Simulation summary

orthorhombic CoAlSb₂Se₆ (Pmc2₁) was studied in r2SCAN+rVV10, where its theoretical energy band gap equals 0.69 eV.
Within HSE06 with 10% exact exchange, cubic strontium copper manganese oxide Sr₄Cu₃MnO₉ (Pm-3n) (share: 10) is found to have an energy gap Eg from HSE06 with a mixing parameter of 10% of 0.38 eV.
monoclinic barium sulfide BaS₂ (C2/c) was studied in r2SCAN+rVV10, where its theoretical density equals 3.82 g cm⁻³, its energy above the convex hull of competing phases equals 6 meV/atom and its cohesion energy equals 4.48 eV per atom. In experiments on BaS2 (C2/c), the density is 3.84 g/cm³ (YbS2 type, single crystal, X-ray density, X-ray diffraction).
Within r2SCAN+rVV10, cubic erbium magnesium selenide Er₂MgSe₄ (Fd-3m) is found to have a theoretical density of 5.92 g cm⁻³ and an energy above the convex hull of competing phases of 4 meV/atom.